Task: estimate the PBEsol on r²SCAN+rVV10 geometries result for a free-standing (001) film of 3 cation layers cut from anatase (I41/amd) TiO2 (bare) (remark: not checked against measurements).
Answer: surface energy (mean of both faces) 1.10 J/m² and absolute vacuum-level difference between the two surfaces 0.00 eV

Q: What does r²SCAN give for an O atom (bonded to 1 In, 1 Ga and 1 Zn; to 2 In, 1 Ga and 1 Zn without the defect; 3.12 Å from the defect) at interstitial H (charge -1; as a hydroxyl; nearest metals Ga at 2.4 Å, Ga at 2.7 Å, In at 2.7 Å, Ga at 2.8 Å and Ga at 3.1 Å) in amorphous In-Ga-Zn oxide (In:Ga:Zn = 2:1:1) (remark: not checked against measurements; a learned potential made the glass; the structure isn't a minimum in HSE06; it may ionize in a larger cell; metals trap two of the electrons, and in HSE06 such forms are almost never as stable as charge +1; without the cell's charged background, about 0.2 eV higher per unit of positive charge; with the core hole its sign may differ)?
A: The initial-state O 1s core-level binding energy shift relative to the O average in the defect-free film is -0.28 eV and the initial-state O 1s core-level shift (CLS) from the same atom's binding energy in the pristine structure is -0.89 eV.

Q: What does rev-vdW-DF2 give for Ru(acac)3 adsorbate on a clean Mo(110) slab (molecular adsorption, coverage 0.65 nm⁻²) (remark: partly dissociated, with a bond stretched by over 18%; at best metastable, as a reacted form is lower in r2SCAN+rVV10)?
A: The minimum Ru-Mo distance between adsorbate Ru and surface Mo is 2.64 Å.

Q: What does r²SCAN give for polar o-Hf₀.₅Zr₀.₅O₂ with 12.5% of the cations replaced by Sc and 3.12% of the O sites left vacant as compensation (zero stress, single Hf₁₄Zr₁₄Sc₄O₆₂ SQS cell, homogeneous polarization switching with polar and spacer layers interchanged) (remark: the same calculation in r2SCAN+rVV10 missed its lab check; real films switch at far lower fields)?
A: The theoretical intrinsic coercivity from the steepest slope of the polarization-reversal path, forward is 6.2 MV/cm and the intrinsic coercive field from the maximum slope of the switching path, backward is 4.1 MV/cm.

Q: What does r²SCAN+rVV10 give for a free-standing (010) film of 9 cation layers cut from β (C2/m) Ga2O3 (indexed on a 12.2 × 3.0 × 5.8 Å cell, bare) (remark: the same calculation in HSE06 missed its lab check; the k-mesh can miss a band edge)?
A: The average bulk-referenced IP of the two surfaces is 7.69 eV.

Task: estimate the HSE06 on r²SCAN geometries result for an In atom (neighbours O at 2.11, 2.12, 2.12 and 2.30 Å; nearest metal Ga at 2.88 Å; 3.34 Å from the defect) at an O vacancy holding one H (charge 0; as H on metal; the missing O was bonded to 1 In and 2 Ga; nearest metals Ga at 1.6 Å, Ga at 1.7 Å, In at 2.9 Å, Ga at 3.1 Å and Ga at 3.2 Å) in amorphous In-Ga oxide (In:Ga = 1:2) (remark: a learned potential made the glass; this form is never the stable one in HSE06).
Answer: s contribution to the local spin moment in the PAW sphere 0.051 electrons, p contribution to the atom's net spin in its projector augmented-wave (PAW) sphere 0.053 electrons and d contribution to the atomic spin moment inside the PAW sphere 0.017 electrons

Task: estimate the HISS result for O-site N in amorphous In-Ga mixed oxide ([In]:[Ga] = 1:5) (O site, originally CN = 3 with r(O–Ga) = 1.82, 1.85 Å and r(O–In) = 2.13 Å) (remark: a learned potential made the glass; not checked against measurements, and a related check on crystals missed; one site in one model).
Answer: (−1/+1) transition level below the conduction band 1.81 eV and (−1/+1) transition level above the valence band 2.23 eV

Q: What does RPBE give for a single Ru adatom at a B step (with a triangular microfacet) of fcc Co(111)?
A: The E(step foot) − E(terrace) is -0.617 eV.